- Nb18N19 [Pmm2]: r²SCAN K0 313 GPa